HgS (Pnma, no. 62) (temperature: 900, carriers: electrons, doping: 19) was studied in DFT-r2SCAN, where its AMSET n-type PF_best/PF_worst at 900 K and the optimal doping for the best axis equals 12.1, its ZT at optimal n-type doping (T = 900 K, assumed κ_L) equals 0.70, its electron deformation potential equals 2.9 eV and its ε_∞ used in AMSET equals 7.0.